Formula, Space group, Case, Theory, Remark, Result
amorphous AlOF model, -, "reaction Al* + 3 F* + 2 C2H6(g) → Al vacancy + AlF(C2H5)2(g) + 2 HF(g) at a top Al atom (originally bonded to 4 F and 2 O), for a reconstructed variant of the surface, lateral cell area 1.39 nm²", rev-vdW-DF2//r2SCAN+rVV10, r2SCAN+rVV10 missed its lab check on which materials etch; one site of one small amorphous model, overall reaction energy per atom removed 8.48 eV
gaseous FeH2(CO)⁺, -, "rearranged, cation of: carbonyldihydridoiron", ωB97M-V//ωB97X-D3(BJ), -, ground-state spin multiplicity 4
Al3Pd2, P-3m1, Al(Pd) defect, RPBE + dilute-defect thermodynamics, not checked against measurements, effective formation energy at low temperature (stoichiometric crystal) 0.55 eV
O vacancy near the interface of SiO2 on both polar faces of 4H-SiC, -, "0.9 Å into the amorphous SiO2 from interface 1, the Si face, (0001), of 4H-SiC against SiO2, total charge 0, reaction: Si-Si + H2O → Si-OH + H-Si", RPBE + transition-state theory with a kT/h prefactor, "one path at one site in one model; the bonds that change differ from those named; an end point may not be fully relaxed; more than one step, with one saddle converged; not checked against measurements", log10 of the zero-point-corrected forward rate per second (at 125 °C) -15.1; log10 of the zero-point-corrected forward rate per second (at 400 °C) -3.4; log10 of the zero-point-corrected reverse rate per second (at 125 °C) -13.5; log10 of the zero-point-corrected reverse rate per second (at 400 °C) -2.5
aqueous Si–N bond cleavage in Si(OH)3-NHSiH3 (Si3N4 cluster model) by H2O with the assistance of HF, -, "extra explicit waters: 3, etchant: 1 M, mechanism: associative", LC-ωPBE-D3(BJ)/SMD//B3LYP-D4, "this method missed its lab check; in ωB97M-V/SMD it lies below a neighboring minimum, so is no barrier from that side", "Gibbs energy of the second transition state relative to the separated reactants (Si-N breaks and H transfer, 25 °C) 36.3 kJ/mol"
gas-phase reaction Sc(NEtMe)3 → Sc(NHMe)(NEtMe)2 + C2H4, -, -, r2SCAN-D4//PBE0-D3(BJ), not checked against measurements, reaction enthalpy at 298 K 85.6 kJ/mol
"surface reaction SiH2Cl2_ads → SiHCl2_ads + H_ads on NiSi(111), Ni/Si termination", -, -, harmonic transition-state theory on RPBE//rev-vdW-DF2, "the reactant is unbound in this method, so this means little", log10 of the forward rate constant in s⁻¹ (200 °C) 8.8; log10 of the forward rate constant in s⁻¹ (300 °C) 9.2; log10 of the forward rate constant in s⁻¹ (400 °C) 9.6
"Si-terminated IrSi(001) surface, MnP structure type, atomically flat and clean", -, "(Ir) subsurface layer 0.89 Å below the top layer as cut, p(1×1) cell", DFT (r2SCAN), -, relaxation of the top interlayer spacing (negative if it contracts) -12.3 %